* 4H-SiC, migration of the molybdenum interstitial, path: the lowest for long-range travel within one plane, charge +1: r2SCAN (remark: a rival form or path lies close; the supercell may bias an open shell's anisotropy; not checked against measurements) migration barrier at a hydrostatic volume change of -1.5% 3.361 eV, migration barrier at a hydrostatic volume change of +1.5% 3.162 eV, migration barrier at -2% biaxial strain in the (001) plane 3.264 eV, migration barrier at +2% biaxial strain in the (001) plane 3.221 eV, migration barrier at -1% strain under uniaxial stress along [100] in the most favourable orientation 3.208 eV, migration barrier at +1% strain under uniaxial stress along [100] in the most favourable orientation 3.198 eV
* polar orthorhombic HfO₂ in Pca2₁, migration of the iron interstitial, path: the lowest for long-range travel along one line, charge 0: r2SCAN (remark: the supercell may bias an open shell's anisotropy; not checked against measurements) migration barrier at a hydrostatic volume change of -1.5% 1.638 eV, migration barrier at a hydrostatic volume change of +1.5% 1.557 eV, migration barrier at -2% biaxial strain in the (001) plane 1.748 eV, migration barrier at +2% biaxial strain in the (001) plane 1.470 eV, migration barrier at -1% strain under uniaxial stress along [100] 1.652 eV, migration barrier at +1% strain under uniaxial stress along [100] 1.541 eV
* theta-Al₂O₃, migration of the magnesium interstitial, path: the lowest for long-range travel along one line, charge +2: r2SCAN (remark: a rival form or path lies close; not checked against measurements) migration barrier at a hydrostatic volume change of -1.5% 0.536 eV, migration barrier at a hydrostatic volume change of +1.5% 0.485 eV, migration barrier at +2% biaxial strain in the (001) plane 0.435 eV, migration barrier at -1% strain under uniaxial stress along [100] 0.514 eV, migration barrier at +1% strain under uniaxial stress along [100] 0.512 eV
* Si, migration of the helium interstitial, path: the lowest for long-range travel, charge 0: r2SCAN (remark: this method missed its lab check) migration barrier at a hydrostatic volume change of -1.5% 0.771 eV, migration barrier at a hydrostatic volume change of +1.5% 0.737 eV, migration barrier at -2% biaxial strain in the (001) plane in the most favourable orientation 0.778 eV, migration barrier at +2% biaxial strain in the (001) plane in the most favourable orientation 0.720 eV, migration barrier at -1% strain under uniaxial stress along [110] in the most favourable orientation 0.737 eV, migration barrier at +1% strain under uniaxial stress along [110] in the most favourable orientation 0.725 eV